Simulation summary

Q: What does PBEsol ΔSCF on r2SCAN+rVV10 geometries give for a Br atom (in BBr2; bonded to B) of reacted BBr3 (split into BBr2 (on Cu) and Br (on Cu)) on pristine Cu(111) (1.14 nm⁻² coverage) (remark: its lab check passed, but had no case like this; other products may be lower)?
A: The E_B(Br 3d5/2) (E_F = 0, calibrated to one experimental line) is 69.26 eV.